DFT results

crystal	symmetry	system	method	directional harmonic mean hole mass ⟨1/m_h*⟩⁻¹ [mₑ]
InGa3Se2S2	P3m1	at 3 GPa	PBE+D4	0.265